Within r²SCAN+D3(BJ), Al2Te5 in Cmc21 ((001) biaxial strain, ε = +1%) is found to have a strain energy Es of 1.135 meV per atom and a mean in-plane stress (negative in compression) of 0.541 GPa.
CGe3Si2 in P3m1 ((10-10) biaxial strain, ε = -0.5%) was studied in HISS, where its strain energy Es equals 0.691 meV per atom and its mean in-plane stress (negative in compression) equals -1.272 GPa.
zinc monoxide in P63mc (+1% (11-20) biaxial strain, out-of-plane dimension fixed) was studied in r2SCAN meta-GGA, where its strain energy Es equals 2.389 meV per atom and its mean in-plane stress (negative in compression) equals 3.182 GPa.
ordered Sn0.5Ge0.5 in P-6m2 (+0.75% uniaxial deformation along [0001]) was studied in GFN1-xTB (tight binding), where its strain energy Es equals 0.476 meV per atom and its uniaxial tensile stress (negative in compression) equals 0.697 GPa.
Within GGA-PBEsol, Al3Bi2GaP2 in R3m ((0001) biaxial strain, ε = +0.75%) is found to have a strain energy Es of 1.069 meV per atom and a mean in-plane stress (negative in compression) of 0.883 GPa.
Within r²SCAN+rVV10, rhombohedral graphite (carbon) ((0001) biaxial strain, ε = -0.8%) is found to have a strain energy Es of 4.747 meV per atom and a mean in-plane stress (negative in compression) of -10.73 GPa.
As2BGa in P3m1 (+2.4% (0001) biaxial strain, out-of-plane dimension fixed) was studied in r2SCAN meta-GGA, where its strain energy Es equals 14.20 meV per atom and its mean in-plane stress (negative in compression) equals 4.949 GPa.
argentic fluoride in P21/c ((001) biaxial strain, ε = -0.5%) was studied in PET-OMat-S (machine-learned potential), where its strain energy Es equals 0.058 meV per atom and its mean in-plane stress (negative in compression) equals -0.116 GPa.
Al5As4Bi3In2 in R3m (-0.8% uniaxial deformation along [1-100]) was studied in HSE06 hybrid DFT, where its strain energy Es equals 0.268 meV per atom and its uniaxial tensile stress (negative in compression) equals -0.626 GPa.
Within GGA-PBEsol, B2GaInN4 in Amm2 (+3.6% [010] uniaxial strain, lateral dimensions fixed) is found to have a strain energy Es of 12.96 meV per atom and a uniaxial tensile stress (negative in compression) of 11.77 GPa.
CsIn2KO2 in Cm (+1.2% shear, axes [001] and [010]) was studied in r2SCAN meta-GGA, where its strain energy Es equals 0.203 meV per atom and its τ equals 0.209 GPa.
Within GGA-PBEsol, SC16 gallium monoarsenide ((111) biaxial strain, ε = +1.5%) is found to have a strain energy Es of 3.944 meV per atom and a mean in-plane stress (negative in compression) of 2.017 GPa.
Within mBEEF, ordered Sr0.75Ca0.25O in Pm-3m (+0.5% uniaxial deformation along [001]) is found to have a strain energy Es of 0.206 meV per atom and a uniaxial tensile stress (negative in compression) of 0.778 GPa.
Within Tersoff (force field), ordered Ge0.125Si0.875 in Cm ((001) biaxial strain, ε = -2.4%) is found to have a strain energy Es of 12.76 meV per atom and a mean in-plane stress (negative in compression) of -4.265 GPa.
Ga2S2Te in Cc (+3% uniaxial deformation along [100]) was studied in r²SCAN+SOC, where its strain energy Es equals 3.368 meV per atom and its uniaxial tensile stress (negative in compression) equals 1.321 GPa.
Within GFN1-xTB (tight binding), tungsten triselenide in Pm-3m (+2.4% (001) biaxial strain, out-of-plane dimension fixed) is found to have a strain energy Es of 21.29 meV per atom and a mean in-plane stress (negative in compression) of 4.462 GPa.
Within WC, Li4CuNBrCl in Imm2 (+0.5% biaxial strain in the (010) plane) is found to have a strain energy Es of 0.288 meV per atom and a mean in-plane stress (negative in compression) of 0.558 GPa.
ordered Ga0.5Al0.5N in R-3m (+0.75% uniaxial deformation along [0001]) was studied in r2SCAN meta-GGA, where its strain energy Es equals 0.811 meV per atom and its uniaxial tensile stress (negative in compression) equals 4.674 GPa.
Ba3Sr3P3ICl2 in Cm (-2.4% biaxial strain in the (001) plane) was studied in r2SCAN meta-GGA, where its strain energy Es equals 7.908 meV per atom and its mean in-plane stress (negative in compression) equals -1.555 GPa.
Within MEAM (force field), Co2Fe3 in C2/m (-1.2% biaxial strain in the (001) plane) is found to have a strain energy Es of 4.319 meV per atom and a mean in-plane stress (negative in compression) of -5.128 GPa.
Within r²SCAN+rVV10, Ge4HfNi4Ti2Zr in Pm (+3.38% shear, axes [010] and [001]) is found to have a strain energy Es of 5.203 meV per atom and a τ of 3.161 GPa.
Within GFN1-xTB (tight binding), BGa2InP4 in R3m (+1% (0001) biaxial strain, out-of-plane dimension fixed) is found to have a strain energy Es of 2.308 meV per atom and a mean in-plane stress (negative in compression) of 1.750 GPa.
Within DFT-LDA, tetradymite (Bi2Te2S) in R-3m (+2.4% shear strain between [11-20] and [0001]) is found to have a strain energy Es of 1.567 meV per atom and a τ of 0.696 GPa.
Ca4Po3Te in Pm-3m ((001) biaxial strain, ε = +3.6%) was studied in PET-MAD-S 1.6 (machine-learned potential), where its strain energy Es equals 22.34 meV per atom and its mean in-plane stress (negative in compression) equals 2.660 GPa.
alpha-germanium(II) selenide in Pnma (+1% uniaxial deformation along [010]) was studied in DFT-LDA, where its strain energy Es equals 0.419 meV per atom and its uniaxial tensile stress (negative in compression) equals 0.619 GPa.
ordered Sc0.75In0.25N in Cmmm ((001) biaxial strain, ε = +3%) was studied in r2SCAN meta-GGA, where its strain energy Es equals 27.92 meV per atom and its mean in-plane stress (negative in compression) equals 12.45 GPa.
Within EAM (force field), FeNi4 in Immm (+3% biaxial strain in the (100) plane, other dimensions held) is found to have a strain energy Es of 27.98 meV per atom and a mean in-plane stress (negative in compression) of 12.29 GPa.
Within MACE-MPA-0 (machine-learned potential), Cd4BeTe5 in R3m (+1% uniaxial strain along [0001]) is found to have a strain energy Es of 0.618 meV per atom and a uniaxial tensile stress (negative in compression) of 0.592 GPa.
Within AM05, ordered ZnS0.5Se0.5 in P3m1 (+2.25% [0001] uniaxial strain, lateral dimensions fixed) is found to have a strain energy Es of 3.997 meV per atom and a uniaxial tensile stress (negative in compression) of 2.735 GPa.
double perovskite La2NaO6Ta (-2.4% (010) biaxial strain, out-of-plane dimension fixed) was studied in r²SCAN+SOC, where its strain energy Es equals 13.56 meV per atom and its mean in-plane stress (negative in compression) equals -6.993 GPa.
Cd4Zn3S6Se in R3m (+1% biaxial strain in the (0001) plane) was studied in Stillinger-Weber (force field), where its strain energy Es equals 2.083 meV per atom and its mean in-plane stress (negative in compression) equals 1.440 GPa.
Sn7Se5Te2 in R-3m (+2.25% shear strain between [11-20] and [0001]) was studied in HISS, where its strain energy Es equals 2.239 meV per atom and its τ equals 1.113 GPa.